First-principles data

Crystal  Symmetry  Theory  Shear modulus [GPa]  Young's modulus [GPa]
trigonal Zr3Ta6C7  P-31m  DFT-PBEsol  134  342
GaV3O8  Cm  r2SCAN+U+rVV10  65  171